First-principles data

MgCdHgSe3 [P3m1] by r²SCAN -> atomic volume 28 Å³/atom
MgCdSe2 [R-3m] by PET-MAD-S 1.6 (machine-learned potential) -> elastic tensor component C44 33.81 GPa